Simulation summary

We ran GGA-PBEsol on MoTi$_4$C$_5$ (I4/m) and found that its elastic constant C$_{33}$ is 641.1 GPa, its elastic constant C$_{44}$ is 188.5 GPa, its ν$_H$ is 0.206, its speed of sound (longitudinal, polycrystalline) is 9.923 km s⁻¹, its polycrystalline transverse sound velocity is 6.039 km s⁻¹ and its Θ$_D$ (elastic) is 925.5 K.
When TiZr$_3$Cu$_2$ (P4mm) is calculated with PET-MAD-S 1.6 (machine-learned potential), the frequency of the highest optical mode at Γ in the computed cell is 241.2 cm-1.
We ran HSE06+D3 on PS (C2/c) (at 2 GPa) and found that its calculated bandgap is 2.67 eV.
We ran rVV10 on ZrNb$_2$Se$_4$Te$_2$ (P3m1) and found that its bulk modulus B is 37 GPa.
When PbBrCl (P2$_1$/m) is calculated with r2SCAN+rVV10, the frequency of the highest optical mode at Γ in the computed cell is 184.1 cm-1.
When W$_3$Mn (Cmmm) is calculated with HSE06 hybrid DFT, the total magnetic moment per atom is 0.82 Bohr magnetons per atom.
When Sr$_2$CuO$_2$Cl (R-3m) is calculated with GGA-PBEsol, the static relative permittivity is 7.9.
We ran DFT-LDA on NaLiSrSiO4 (I-4) (-1% biaxial strain in the (001) plane) and found that its ⟨ε$_∞$⟩ is 3.011, its n$_∞$ (orientational average) is 1.735 and its birefringence Δn (n$_e$ − n$_o$) is 0.025.
When GaAl2P2Sb (I-4m2) is calculated with PET-OMat-S (machine-learned potential) (remark: without LO-TO splitting), the ω$_{max}$(Γ) is 393 cm-1.
When Au$_3$Ag$_4$ (Immm) (+3.6% uniaxial strain along [010]) is calculated with HSEsol, the V/N is 17.0 Å3/atom.
We ran GGA-PBEsol on ScZrZn6 (P-6m2) and found that its bulk modulus B is 103 GPa.
When AgCu2AsTe4 (I-42m) is calculated with r2SCAN meta-GGA, the wavenumber of the lowest-lying optical phonon at the Brillouin zone centre (negative if imaginary) is 36.16 cm-1.